Computed values

According to r²SCAN, a (11-20) slab of wurtzite magnesium telluride (P6_3mc, #186) (13.8 Å film) has an IP of 6.16 eV.